Computed values

| compound | symmetry | theory | energy above hull [meV/atom] | cohesive energy [eV/atom] | density [g/cm³] | formation energy with spin-orbit coupling [eV/atom] |
|---|---|---|---|---|---|---|
| NaBiIn2Br6 | No. 14 | r2SCAN+rVV10 | 64 | 2.76 | 4.85 | -0.933 |